DFT results

Within transition-state theory on optB88-vdW//r²SCAN+rVV10, the reaction O-H* + MoO2Cl2 → O-MoO2Cl* + HCl at a full inhibitor layer of benzotriazole (bound by benzotriazole + OH* → C6H4N3* + H2O; 3.6 per nm²) on amorphous Al2O3 with 7.2 OH per nm² (1.11 nm² cell, gas at 10 Pa) (remark: not checked against measurements; one patch of a glass that a learned potential made; the slab has a lower form; with estimated vibrations) is found to have a log10(net TOF / s⁻¹) at 250 °C, without competing reactions of -9.7, a log10(net TOF / s⁻¹) at 400 °C, without competing reactions of -7.8 and a log10(net TOF / s⁻¹) at 550 °C, without competing reactions of -6.6. The reaction [C5H9O2]* + MoCl5 → Cl* + [C5H9O2]MoCl4 at a full inhibitor layer of pivalic acid (bound by tBuCOOH + OH* → C5H9O2* + H2O; 2.8 per nm²) on amorphous SiO$_2$ film surface with an areal OH density of 4.1/nm² (1.45 nm² surface unit cell, gas-phase pressure of 10 Pa) was studied in transition-state theory on r²SCAN+rVV10 (remark: not checked against measurements; an unconfirmed saddle; one patch of a glass that a learned potential made; the slab has a lower form; with estimated vibrations), where its log10(net TOF / s⁻¹) at 250 °C, without competing reactions equals -2.5, its log10(net TOF / s⁻¹) at 400 °C, without competing reactions equals -2.1 and its log10(net TOF / s⁻¹) at 550 °C, without competing reactions equals -1.8.